DFT results

According to GGA-PBEsol, AgNaIn$_{2}$Se$_{4}$ [No. 121] has an electron effective mass m* of 0.08 m_e.

At the r²SCAN level, L12 Fe$_{3}$Pt (+4.5% [110] uniaxial strain, lateral dimensions fixed) (remark: doubtful: the cells may differ in a second way, such as a distortion that only some of them made, so their differences needn't come from the stated change) shows a near-Fermi-level density of states (DOS, window half-width ≈ 0.2 eV) of 0.846 states/eV per atom.